* CoSn (C2/m): HSE N(E) within ~0.2 eV of E_F 0.373 states/eV per atom
* SnHfBr6 (C2/m): r2SCAN+D3(BJ) (remark: doubtful) direction-averaged hole mass m_h (harmonic mean) 0.448 m0
* Sc2W2BC2 (P1): SevenNet-0 (machine-learned potential) G_H 56.30 GPa, E_VRH 148.0 GPa, Poisson's ratio (Voigt–Reuss–Hill average) 0.314, longitudinal wave velocity of the polycrystalline aggregate 4.949 km s⁻¹, polycrystalline shear wave velocity 2.577 km s⁻¹, Debye temperature Θ_D from the average sound velocity 358.1 K
* TaPt2S4Te2 (C2/m): r²SCAN average nearest-neighbor distance at the 6-coordinate Ta site 2.683 Å